PBEsol run on CaMgFeH6 (F-43m), In substituting for Fe, 1 in 4 (remark: doubtful) finished: net spin magnetization integrated over the cell = 0.407 Bohr magnetons, largest atomic spin magnetic moment = 0.097 Bohr magnetons
PBEsol run on Ta3VO10 (Pm), F substituting for O (site 1 of 10), 10% F finished: net spin magnetization integrated over the cell = 0.944 Bohr magnetons
HSE03 run on open-framework silicon (Si24), neutral vacancy (site 2 of 3), 60-atom cell (remark: doubtful) finished: net spin magnetization integrated over the cell = 0.000 Bohr magnetons
r²SCAN run on GeSi₂O₆ (No. 5), Ga on the Si site, 25% Ga finished: net spin magnetization integrated over the cell = 1 Bohr magnetons, largest atomic spin magnetic moment = 0.216 Bohr magnetons
rSCAN run on SnGe₂SiO₈ (No. 5), Sb on the Ge site, 1 in 4 finished: net spin magnetization integrated over the cell = 1 Bohr magnetons, largest atomic spin magnetic moment = 0.235 Bohr magnetons
PBEsol run on Sc₄C₃ (No. 166), N on the C site (6-fold site), 16.7% N (remark: doubtful: the moment doesn't fit the electron count, so bands are partly filled on this k-mesh) finished: net spin magnetization integrated over the cell = 0.625 Bohr magnetons, largest atomic spin magnetic moment = 0.179 Bohr magnetons
PBE run on PbCoNb (No. 44), Fe on the Co site, under +3% of biaxial strain in the (110) plane, 12.5% Fe finished: net spin magnetization integrated over the cell = 1 Bohr magnetons, largest atomic spin magnetic moment = 1.225 Bohr magnetons
r2SCAN+rVV10 run on paraguanajuatite (bismuth selenide), As on the Se site (3-fold site), 4.76% As (remark: doubtful: the moment doesn't fit the electron count, so bands are partly filled on this k-mesh) finished: net spin magnetization integrated over the cell = 0.779 Bohr magnetons, largest atomic spin magnetic moment = 0.101 Bohr magnetons
r²SCAN run on AlGa₄YN₆ (No. 156), C on the N site (site 6 of 6), 16.7% C (remark: doubtful) finished: net spin magnetization integrated over the cell = 0.360 Bohr magnetons, largest atomic spin magnetic moment = 0.088 Bohr magnetons
PBE run on w-boron nitride, neutral H interstitial, under +2.4% of biaxial strain in the (0001) plane, 48-atom cell finished: net spin magnetization integrated over the cell = 1 Bohr magnetons
PBEsol run on HZO (No. 113), neutral Zr vacancy defect, 24-atom cell (remark: doubtful) finished: net spin magnetization integrated over the cell = 2 Bohr magnetons
PBEsol run on Ag2O (Cmme), Ni substituting for Ag (site 1 of 2), under +1.6% of biaxial strain in the (110) plane, 1 in 16 finished: net spin magnetization integrated over the cell = 1 Bohr magnetons, largest atomic spin magnetic moment = 0.743 Bohr magnetons